Na2LaO6I (#148), -1% (11-20) biaxial strain / r2SCAN+rVV10 / mean atomic volume: 13.5 Å3/atom
Ta2Si (#140) / SevenNet-l3i5 (machine-learned potential) / mean atomic volume: 16.3 Å3/atom
SrHfO3 (#63), -1% (001) biaxial strain / DFT-PBEsol / mean atomic volume: 13.3 Å3/atom
SrTaO2 (#12) / DFT-r2SCAN / mean atomic volume: 13.4 Å3/atom